DFT results

1. Al(N(CH3)2)(EtCp) adsorbed on Al-terminated Ni2Al3(10-11): rev-vdW-DF2 length of the C–N bond in the adsorbed state 1.48 Å
2. CHCNH adsorbed on the Al/Cu-terminated (101) surface of θ-CuAl₂: rev-vdW-DF2 length of the C–N bond in the adsorbed state 1.41 Å, length of the N–H bond in the adsorbed state 1.03 Å